Calculated properties

Task: estimate the DFT-r2SCAN result for Zr4PbCdC2 (space group P-6m2).
Answer: atomic volume 19 Å³ per atom

Q: What does DFT-PBEsol give for tetragonal O2Rb5RhTe (space group P4/mmm)?
A: The VRH shear modulus G is 10.30 GPa, the modulus of elasticity (Hill average) is 26.63 GPa, the C11 is 38.38 GPa, the C12 is 7.96 GPa, the C13 is 12.85 GPa and the C33 is 51.53 GPa.

Q: What does DFT-HSE06 give for AlB2-type B2Zr (uniaxially strained by +2% along [0001], zero transverse strain)?
A: The electronic density of states near the Fermi level (within about 0.2 eV) is 0.081 states/eV per atom, the E(ε) − E(0) is 5.797 meV atom⁻¹ and the tension-positive uniaxial stress is 8.967 GPa.

Task: estimate the r²SCAN+D3(BJ) result for orthorhombic CFN (space group Imm2) (remark: doubtful).
Answer: atomic volume 16 Å³ per atom